hexagonal zirconium monophosphide [No. 194] by DFT (r2SCAN) → ħω_p,a 3.5 eV, ħω_p,c 2.5 eV
alpha-ThSi2-type LaSi2 [I41/amd] by DFT (r2SCAN) → ħω_p 5.0 eV, root-mean-square Fermi velocity 0.68 ×10⁶ m/s, ω_log 20 meV, Allen–Dynes root-mean-square phonon frequency ω_2 26 meV, λ⟨(ħω)²⟩ 370 meV², phonon energy at 50% of the integrated e-ph coupling strength λ 22 meV
iridium [No. 194] by PBEsol+SOC → ħω_p 7.9 eV, root-mean-square Fermi velocity 0.58 ×10⁶ m/s, spin-summed Fermi-level DOS 1.00 per eV per atom, electron-phonon coupling strength 0.46, transport e-ph coupling strength (λ_tr) 0.51, phonon energy at 50% of the integrated transport EPC strength λ_tr 18 meV; vs measured: Ir (Fm-3m): electron–phonon coupling constant = 0.34 (by McMillan's formula, from Tc and Debye temperature with mu* = 0.13)
SrMg2Au [Cmcm] by DFT (r2SCAN) → ħω_p 4.3 eV, root-mean-square Fermi velocity 0.60 ×10⁶ m/s, spin-summed Fermi-level DOS 0.52 per eV per atom, electron-phonon coupling strength 0.29, transport e-ph coupling strength (λ_tr) 0.29, phonon energy at 50% of the integrated transport EPC strength λ_tr 12 meV